Calculations on orthorhombic CuTa$_{2}$O$_{6}$ (copper(II) tantalate) [No. 65] with rMS-RPBEl yield a magnetic moment per atom of 0.1 μ_B/atom.

With DFT (LDA), we obtain for orthorhombic RuTa [No. 63] an average DOS within approximately ±0.2 eV of the Fermi level of 0.661 states/eV per atom and an average band velocity magnitude at E$_{F}$ of 4.087 10⁵ m/s.

With SevenNet-0 (machine-learned potential), we obtain for orthorhombic Ga$_{3}$Na$_{4}$Ge [No. 25] a bulk modulus B of 16 GPa.

Calculations on monoclinic Hg$_{3}$Cd$_{3}$S$_{2}$Te$_{4}$ [No. 6] with DFT (LDA) (remark: doubtful: it includes the strain energy of another functional's geometry) yield a formation enthalpy of -0.2 eV atom⁻¹.

With DFT-PBEsol, we obtain for BaCuZn2 [Cmcm] (remark: doubtful: the average over energy may be far from the value at the Fermi level itself, and can even change the other way) an average DOS within approximately ±0.2 eV of the Fermi level of 0.500 states/eV per atom.

Calculations on VFeAs2O8F2 [P-1, no. 2] with PBEsol+DMFT yield a max. long-lived d moment (PM state) of 4.651 Bohr magnetons and a largest instantaneous d-shell magnetic moment of 4.686 Bohr magnetons.

Calculations on tetragonal Al$_{2}$Ir$_{2}$FeMnHf$_{2}$ [No. 115] with DFT-PBEsol yield a magnetic moment per atom of 0.1 μ_B/atom.

With DFT-r2SCAN, we obtain for rhombohedral NiBa$_{3}$O$_{4}$ [No. 167] (uniaxially strained by +2% along [0001]) a volume of 19 Å³/atom.

Calculations on Rh10SnGe5 [Pm] with PET-OMAD-S (machine-learned potential) yield a Hill-averaged shear modulus G$_{H}$ of 59.67 GPa, a Young's modulus E in the Hill approximation of 161.7 GPa, a ν (Hill average) of 0.355, an aggregate compressional wave velocity V$_{P}$ of 4.889 km/s, a transverse acoustic velocity v$_{T}$ in polycrystalline form of 2.317 km/s and a Debye temperature Θ$_{D}$ from the average sound velocity of 321.2 K.

Calculations on tetragonal Ru$_{3}$WAl$_{2}$Ti$_{2}$ [No. 99] with r2SCAN+SOC yield an average DOS within approximately ±0.2 eV of the Fermi level of 0.590 states/eV per atom.

With DFT-r2SCAN, we obtain for Hf4NbN4 [I4/m] (at 20 GPa) a length of lattice vector a of 6.883 angstrom, a lattice constant c of 4.434 angstrom, a ρ of 13.64 g cm⁻³, a mean NN distance of 2.166 angstrom, a distance from hafnium to the closest atom in its first coordination shell of 2.162 angstrom and a distance from hafnium to the furthest atom in its first coordination sphere of 2.217 angstrom.

Calculations on cubic BiHgBaCs [No. 216] with TM yield a calculated bandgap of 0.6 eV.